First-principles data

crystal, symmetry, case, method, remark, result, expt.
B₂Te₅(100) surface, "I4/m, no. 87", slab thickness = 11.5 Å, PET-OMAD-S+D3(BJ) (machine-learned potential), -, surface energy γ 0.56 J/m², -
FePt₂Ni(110) surface, "Pmmm, no. 47", slab thickness = 6.5 Å, PBEsol, -, net magnetic moment μ 1.13 Bohr magnetons per atom, -
CsLiBrCl, P4/nmm, -, HSE06+D3(BJ), -, computed electronic band gap 5.26 eV, -
V₆PtSi, "Pm3̄, no. 200", "neutral Pt-site vacancy, 32-site supercell", PBE, -, computed gap between the highest occupied and lowest unoccupied levels 0.000 eV, -
MoCrC₂, "P3̄m1, no. 164", "neutral antisite Mo on the Cr sublattice, 36-atom supercell, elemental reference states", PET-OMat-S (machine-learned potential), -, defect formation energy 0.04 eV, -
ordered Sn₀.₅GeSi₁.₅N₄, "Pm, no. 6", -, MACE-MPA-0 (machine-learned potential), -, polycrystalline shear modulus in the Voigt-Reuss-Hill approximation 71.67 GPa; Hill Young's modulus EH 185.0 GPa, -
TiGe₂O₆, "C2, no. 5", -, PBEsol, -, cell volume per atom 15.2 Å^3/atom, -
LiGeTaO₅, "C2/c, no. 15", "Bi dopant on a Ge site, 1 out of 4", PBEsol, -, unit-cell parameter a 7.707 Å; lattice parameter b 8.219 Å; c-axis length 7.604 Å; average distance from the impurity site to the 4 nearest atoms 2.102 Å; relative change in volume per atom 3.036 %, -
TiTaO₄, "I4₁md, no. 109", -, HSE06, -, maximum local spin moment 0.674 μB, -
palladium, -, -, PW91, -, density of electronic states g(E) within roughly 0.2 eV on either side of the Fermi level 2.006 states/eV per atom; average band velocity magnitude at EF 3.103 10⁵ m/s, -
LiMgPdHg, F-43m, "Zn substituting for Hg, 1 in 8", rev-vdW-DF2, -, density of electronic states g(E) within roughly 0.4 eV on either side of the Fermi level 0.331 states/eV per atom, -
CsKTeCl₆, "F4̄3m, no. 216", -, PBE, doubtful: the cell and its end members may not have kept one structure, ΔH_mix relative to Cs₂TeCl₆ (Fm3̄m) and K₂TeCl₆ (Fm3̄m) 3.721 meV per atom, -
InGa₂N₃, "P3m1, no. 156", "neutral Ga-site vacancy (site 4 of 4), 36-atom supercell, elemental reference states", MACE-MPA-0 (machine-learned potential), -, defect formation energy 6.03 eV, -
Na₄SnO₃, "P1, no. 1", "neutral Na-site vacancy (site 4 of 4), 32-atom supercell, elemental reference states", LDA, -, defect formation energy 2.42 eV, -
LiInO2, I41/amd, "Ni substituting for Li, under +1.2% of biaxial strain in the (001) plane, 10% Ni", PW91, "doubtful: the moment doesn't fit the electron count, so bands are partly filled on this k-mesh", cell spin magnetic moment 1.37 μB; maximum local spin moment 1.278 μB, -
Ta₃S₅Te, "Cm, no. 8", "2D slab, number of layers: 1", optB88-vdW, doubtful, work function 5.48 eV, -
trigonal tellurium, -, "P substitutional, 1 out of 27", SevenNet-0 (machine-learned potential), doubtful: it includes the strain energy of another functional's geometry, ΔE_sub 0.70 eV, -
In₆P₅As, "C222, no. 21", "neutral P-site vacancy (site 2 of 3), 24-atom supercell, elemental reference states", PBEsol, -, defect formation energy 2.38 eV, -
Na₂HF, "P4/mmm, no. 123", -, rev-vdW-DF2, -, polycrystalline shear modulus in the Voigt-Reuss-Hill approximation 26.68 GPa; Hill Young's modulus EH 64.05 GPa; ΔH_mix relative to NaF (Fm3̄m) and NaH (Fm3̄m) 3.874 meV per atom; Poisson's ratio from the Hill-averaged bulk and shear moduli 0.200; aggregate compressional wave velocity VP 5.782 km s⁻¹; transverse sound velocity vt of the polycrystalline aggregate 3.540 km s⁻¹, -
yttrium oxide(010) surface, "Pbcn, no. 60", slab thickness = 11.6 Å, LDA, doubtful: it includes the strain energy of another functional's geometry, surface energy γ 1.70 J/m², "Y2O3 (cubic, Ia-3): mean surface energy = 1.66 J/m² (surface enthalpy)"
rocksalt yttrium nitride, "Fm3̄m, no. 225", "Zr dopant on an Y site, 25% Zr-doped", PBEsol+SOC, doubtful, cell spin magnetic moment 0.184 μB; maximum local spin moment 0.061 μB, -
ordered Cd₀.₅Zn₀.₁₂₅Hg₀.₃₇₅Se, "Cm, no. 8", -, Stillinger-Weber (force field), -, bulk modulus B0 55 GPa, -
stishovite (silica), "P4₂/mnm, no. 136", "N dopant on an O site, 1 out of 16", r2SCAN, -, ΔE_sub 4.64 eV, -
MgHgZnTe₃(100) surface, "Imm2, no. 44", slab thickness = 6.7 Å, PBEsol, -, valence band maximum below the vacuum level 5.15 eV, -